[rMS-RPBEl] AlZn3 in R-3m: heat of formation = 0.02 eV per atom